Calculated properties

rhombohedral TiRuNiSi3 (space group R3m, #160), on the lattice of WRuNiSi3
functional: DFT-PBEsol
mean density of states in a window of roughly ±0.2 eV centred on EF: 0.490 states/eV per atom

YAuOS (space group Cmme)
functional: SevenNet-0 (machine-learned potential)
bulk modulus B0: 87 GPa

monoclinic SnNi2SeS2 (space group C2/m, #12)
functional: r²SCAN+rVV10
atomic volume: 17.4 Å^3/atom

cubic krypton (Kr) (space group Fm-3m, #225), at 8 GPa
functional: HSE06+D3
energy at which optical absorption first reaches 10 per micrometre: 10.15 eV
R(589 nm): 5.581 %
n at 589 nm: 1.619
589 nm extinction coefficient: 0.000
n at 193 nm: 1.735
193 nm extinction coefficient: 0.000
measured: Kr (solid, Fm-3m) at ambient pressure: refractive index = 1.346 (at 546.1 nm, solid at the triple point)